1. NiAs-type magnesium telluride: AFQMC energy of cohesion 3.033 eV per atom; vs expt.: MgTe (phase not stated): cohesive energy = 571 kJ/mol (heats of formation)
2. AuAlS2 (P3m1): AFQMC energy of cohesion 4.013 eV per atom
3. NaCuBrI (No. 156): AFQMC energy of cohesion 2.888 eV per atom